Simulation summary

crystal, method, remark, segregation energy from the same defect in bulk RhAl (negative if bound) [eV]
substitutional Co–V_Rh pair diffusion along the Σ3 (111)[1-10] symmetric tilt grain boundary in CsCl-type RhAl, r2SCAN, not checked against measurements, -0.20